First-principles data

formula	space group	case	theory	remark	result	expt.
simple hexagonal graphite (C)	-	neutral vacancy (VC), 72 atoms per supercell, pure elements as reference	MACE-MPA-0 (machine-learned potential)	doubtful: it includes the strain energy of another functional's geometry	defect formation energy 7.1 eV	C (graphite, P63/mmc): vacancy formation energy = 7 eV (experimental estimate)
Ga5Ni	I4/mcm	Pt-for-Ni substitution (PtNi), substituted fraction x = 1/4	PET-OMat-S (machine-learned potential)	-	substitution energy -0.8 eV	-
Hf3Se6Te2Ti	P2/m	neutral antisite Ti on the Te sublattice (TiTe), 24 atoms per supercell, pure elements as reference	MS1	doubtful: it includes the strain energy of another functional's geometry	defect formation energy 2.8 eV	-
HfN2TiZr2	Amm2	-	PBEsol	-	calculated band gap Eg 0.0 eV	-
HfPt2Se8Sn	P2/m	-	HSE06	-	calculated maximum gap around the Fermi energy 0.818 eV; calculated HOMO-LUMO gap 0.818 eV	-
GeSc2Te4	C2/m	Al-for-Ge substitution (AlGe), substituted fraction x = 1/5	HSE06	doubtful: it includes the strain energy of another functional's geometry	substitution energy -0.1 eV	-
IO6PtRb	P312	-	r2SCAN+D3(BJ)	-	conduction-band effective mass 1.91 m0	-
(11-20) EuPPd surface	P6_3/mmc	4.1 Å thick film	HSE06	-	magnetic moment 2.3 μ_B/atom	-
ReS4Se4W3	Pmm2	-	TM	-	density of electronic states g(E) within roughly 0.4 eV on either side of the Fermi level 0.221 states/eV per atom; spin polarization around the Fermi energy 5.60 %; maximum site-projected spin moment 0.267 μ_B	-
BaCa4TeSe4	C2/m	-	HSE06	-	volume 29 Å³/atom	-
AsCrSe	Pca2_1	-	MS0	-	calculated maximum gap around the Fermi energy 1.383 eV; calculated HOMO-LUMO gap 1.383 eV	-
Sc3AuAl2	P4/mmm	(110) surface, 9.6 Å film	AM05	doubtful: it includes the strain energy of another functional's geometry	surface energy γ 1.5 J/m^2	-